Calculated properties

Formula; Space group; Functional; Remark; Enthalpy of formation [eV/atom]; observed
Ca2Pt2Ga; Immm; HSE06; -; -1.03; -
CdSnGeZnSe₄; Pm, #6; HSE06; doubtful: it includes the strain energy of another functional's geometry; -0.50; -
Mg₂CdZnTe₂Se₂; Pmm2, #25; PET-MAD-S 1.6 (machine-learned potential); -; -0.96; -
Sn₂In₂Te₅; Cm, #8; OFR2; doubtful: it includes the strain energy of another functional's geometry; -0.27; -
Be₂Cd₃S₃Te₂; R3m, #160; PET-OMat-S (machine-learned potential); -; -0.49; -
HfTa₂C₂; Immm, #71; WC; -; -0.74; -
Ag₃TeF; R3, #146; r²SCAN+D3(BJ); doubtful: it includes the strain energy of another functional's geometry; -0.48; -
In₂Ga₂AlAs₅; I4̄m2, #119; r²SCAN+D4; doubtful: it includes the strain energy of another functional's geometry; -0.43; -
LaYO4; Cm; r2SCAN; -; -3.17; -
Zn6SeTe5; P3m1; r2SCAN; -; -0.59; -
LaCuPb; P6₃mc, #186; PET-OMAD-S (machine-learned potential); -; -0.47; -
AlTi; Cmme; LAK; doubtful: it includes the strain energy of another functional's geometry; -0.18; AlTi (L10 (γ), P4/mmm): formation enthalpy -75.3 kJ/mol, or -0.39 eV/atom (298 K)
ZrTiRh; P4/nmm, #129; BLYP; -; -0.59; -
MoAl₂; P2/m, #10; PET-MAD-S 1.6 (machine-learned potential); -; -0.12; -
CaZn₂Ga₂N₄; Cm, #8; r2SCAN; -; -0.49; -
Cd3SeTe2; Pmm2; PBEsol; -; -0.43; -
InVO₄-V; -; HSE06; -; -2.07; -
B₆P₂AsSb₃; P3m1, #156; r2SCAN; -; 0.11; -
AgGaTe₂; P4̄m2, #115; PBEsol; -; -0.20; AgGaTe2 (I-42d): formation enthalpy -119.6 kJ/mol (298 K, EMF)
Sc₂MgO₄; R3m, #160; HSE06; -; -3.40; -
TiAuCl₆; P1̄, #2; MS0; doubtful: it includes the strain energy of another functional's geometry; -1.04; -
YAgSe₂; C2, #5; PBEsol; -; -1.20; -
V₃S₂Se₄; P3̄m1, #164; HSE06+D3(BJ); doubtful: it includes the strain energy of another functional's geometry; -0.92; -
Sr₂NiSi₃; Pmm2, #25; MS-PBEl; -; -0.41; -